Calculated properties

Task: estimate the rev-vdW-DF2 result for the reaction MoH2Cp2* → MoH2(Cp)* + (Cp)* on Mo(110) precovered with 4.6 NH per nm² (1.75 nm² cell).
Answer: transition-state Mo–C bond length for the bond being broken 3.01 Å, TS imaginary mode frequency with a frozen slab (absolute value) 100 cm^-1, Q_ads^TS (Bader, net) -1.72 e and ZPE correction to Ea,fwd 0.00 eV